DFT results

Na₂GaI₃ in Immm, #71, bromine at the iodine position (Br_I) (site 2 of 2), 1/27 substitution by DFT-r2SCAN → substitution energy -0.44 eV
Ga₂Te₅ in I4/m, #87, tantalum at the tellurium position (Ta_Te) (3-fold site), 1/20 substitution by DFT-HSE06 (remark: doubtful: it includes the strain energy of another functional's geometry) → substitution energy 3.45 eV
RhAl₃ in P4₂/mnm, #136, iron at the rhodium position (Fe_Rh), 1/8 substitution by DFT (LDA) (remark: doubtful: it includes the strain energy of another functional's geometry) → substitution energy 0.86 eV
Ag₃PS₄ in Pmn2₁, #31, calcium at the silver position (Ca_Ag) (site 2 of 2), 1/12 substitution by vdW-DF3-opt1 (remark: doubtful: it includes the strain energy of another functional's geometry) → substitution energy -2.40 eV
MgYAl in P31m, #157, gallium at the aluminum position (Ga_Al) (next to 3 Mg and 6 Y), 1/9 substitution by DFT-PBEsol → substitution energy -0.62 eV
VRh₃ in Pm3̄m, #221, titanium at the vanadium position (Ti_V), 1/8 substitution by DFT-PBEsol → substitution energy -1.10 eV
Au₈Cu₄Bi in C2/m, #12, nickel at the gold position (Ni_Au) (14-fold site), 1/16 substitution by DFT (LDA) (remark: doubtful: it includes the strain energy of another functional's geometry) → substitution energy 0.77 eV
Zn4HfSnO8 in P2/m, F substituting for O (next to 2 Sn and 2 Zn), 1 in 16 by DFT-PBEsol → substitution energy 0.60 eV
IrCo₂NiAl₄ in R3̄m, #166, germanium at the aluminum position (Ge_Al) (next to 6 Al, 4 Co, 3 Ir and 1 Ni), 1/16 substitution by DFT (LDA) (remark: doubtful: it includes the strain energy of another functional's geometry) → substitution energy 1.28 eV
Ca₂Au₃InAl₄ in P4̄m2, #115, mercury at the indium position (Hg_In), 1/4 substitution by DFT-HSE06 → substitution energy 0.05 eV
A15 Nb₃Te, magnesium at the niobium position (Mg_Nb), 1/24 substitution by DFT-PBEsol → substitution energy 1.57 eV
TaWS₂Se₂ in Pm, #6, bromine at the selenium position (Br_Se) (site 1 of 4), 1/8 substitution by PET-OMat-S (machine-learned potential) (remark: doubtful: it includes the strain energy of another functional's geometry) → substitution energy 0.99 eV